DFT results

Calculations on rock-salt CaO [Fm-3m] with r2SCAN yield a theoretical smallest direct gap of 4.58 eV. Experiment gives CaO (Fm-3m) a smallest direct gap of 6.88 eV (NaCl type, single crystal, 2 K, direct gap at X point).